First-principles data

[r2SCAN+rVV10] AgTiTe₃ [P2₁/m, no. 11]: bare intraband plasma frequency ħω_p = 2.83 eV, lowest unscreened intraband plasma energy over electric-field directions = 2.12 eV, energy of the lowest-lying plasmon = 16.28 eV, plasmonic quality factor −ε1/ε2 at 633 nm = 0.19, solar absorptance at zero transmittance = 52 %, visible light transmittance of a 10 nm film = 47 %
[r2SCAN meta-GGA] TiRhGe [P6̄2m, no. 189]: bare intraband plasma frequency ħω_p = 2.39 eV, lowest unscreened intraband plasma energy over electric-field directions = 1.91 eV, energy of the lowest-lying plasmon = 18.56 eV, solar absorptance at zero transmittance = 45 %, visible light transmittance of a 10 nm film = 20 %, spectral width of the hyperbolic regime = 0.00 eV
[r2SCAN meta-GGA] Ba₄SrInGa₅ [P6̄m2, no. 187]: bare intraband plasma frequency ħω_p = 2.37 eV, lowest unscreened intraband plasma energy over electric-field directions = 2.01 eV, energy of the lowest-lying plasmon = 10.06 eV, solar absorptance at zero transmittance = 48 %, visible light transmittance of a 10 nm film = 28 %, spectral width of the hyperbolic regime = 0.00 eV
[r2SCAN meta-GGA] Ca2LaGa4 [Immm]: bare intraband plasma frequency ħω_p = 2.86 eV, lowest unscreened intraband plasma energy over electric-field directions = 1.66 eV, energy of the lowest-lying plasmon = 12.69 eV, solar absorptance at zero transmittance = 50 %, visible light transmittance of a 10 nm film = 28 %, spectral width of the hyperbolic regime = 0.00 eV
[r2SCAN meta-GGA] RhGa [P2₁3, no. 198]: bare intraband plasma frequency ħω_p = 1.56 eV, energy of the lowest-lying plasmon = 18.43 eV, plasmonic quality factor −ε1/ε2 at 633 nm = 0.16, solar absorptance at zero transmittance = 43 %, visible light transmittance of a 10 nm film = 26 %, mean imaginary part of the interband dielectric function from 800 to 2500 nm = 35
[r2SCAN meta-GGA] Ta₄CuGe [I422, no. 97]: bare intraband plasma frequency ħω_p = 3.51 eV, lowest unscreened intraband plasma energy over electric-field directions = 2.78 eV, energy of the lowest-lying plasmon = 20.14 eV, solar absorptance at zero transmittance = 45 %, visible light transmittance of a 10 nm film = 23 %, spectral width of the hyperbolic regime = 0.00 eV
[r2SCAN meta-GGA] NbNiPd2 [Pmmn]: bare intraband plasma frequency ħω_p = 3.75 eV, lowest unscreened intraband plasma energy over electric-field directions = 3.18 eV, energy of the lowest-lying plasmon = 9.51 eV, solar absorptance at zero transmittance = 41 %, visible light transmittance of a 10 nm film = 12 %, spectral width of the hyperbolic regime = 0.00 eV
[r2SCAN+rVV10] La₂Sn₃Bi₃ [Pmmm, no. 47]: bare intraband plasma frequency ħω_p = 6.39 eV, lowest unscreened intraband plasma energy over electric-field directions = 5.70 eV, energy of the lowest-lying plasmon = 13.00 eV, plasmonic quality factor −ε1/ε2 at 633 nm = 0.50, solar absorptance at zero transmittance = 27 %, visible light transmittance of a 10 nm film = 20 %